Calculated properties

According to MACE-MPA-0 (machine-learned potential), the magnesium cadmium mercury selenide MgCd<sub>2</sub>Hg<sub>2</sub>Se<sub>5</sub> (I-4m2, no. 119) (-2.4% axial strain in the [110] direction) has a lowest Γ-point phonon frequency excluding acoustic modes (imaginary reported as negative) of 15.61 cm-1.
According to EAM (force field), the Pd-Ni compound PdNi<sub>5</sub> (P-6m2, no. 187) has a lowest Γ-point phonon frequency excluding acoustic modes (imaginary reported as negative) of 53.10 cm-1.
At the r²SCAN+rVV10 level, molybdenum triselenide (Pnma, no. 62) shows a lowest Γ-point phonon frequency excluding acoustic modes (imaginary reported as negative) of 23.04 cm-1.
According to HSE06+D3(BJ), H2AlCl5 (P1) (remark: doubtful: the cells may differ in a second way, such as a distortion that only some of them made, so their differences needn't come from the stated change) has a lowest Γ-point phonon frequency excluding acoustic modes (imaginary reported as negative) of 44.01 cm-1.
According to PET-OMAD-S (machine-learned potential), Sr<sub>2</sub>AsI (R-3m, no. 166) has a lowest Γ-point phonon frequency excluding acoustic modes (imaginary reported as negative) of 55.35 cm-1.
According to r2SCAN, the magnesium scandium oxide MgSc<sub>3</sub>O (Pm-3m, no. 221) has a lowest Γ-point phonon frequency excluding acoustic modes (imaginary reported as negative) of 208.2 cm-1.
At the rev-vdW-DF2 level, the Ta-Cu compound TaCu<sub>3</sub> (Pm-3m, no. 221) (at the lattice parameters of TaCo<sub>3</sub>) shows a lowest Γ-point phonon frequency excluding acoustic modes (imaginary reported as negative) of 137.7 cm-1.
At the PBEsol level, Hg3S2Se (Immm) (on the lattice of Cd3S2Se) shows a lowest Γ-point phonon frequency excluding acoustic modes (imaginary reported as negative) of 42.21 cm-1.